Calculated properties

OSb2Sr4 in #107 / DFT-HSE06 / calculated direct gap Eg,dir 1.722 eV / hole effective mass (harmonic mean over directions) 0.301 m₀
GaIn3O12Y4 in #2 / MN12-SX / calculated direct gap Eg,dir 3.537 eV